[r2SCAN] GaLa3 (P4/mmm, no. 123) (remark: without LO-TO splitting): highest Γ-point phonon frequency = 122 1/cm